DFT results

HfO2 containing a three-coordinate vacancy with Δμ(O) set to −3.7 eV was studied in r2SCAN (Freysoldt), where its relaxation energy E_rel of the first electron equals 1.11 eV, its optical trap energy of the first electron equals 2.95 eV and its EB equals 0.000 eV.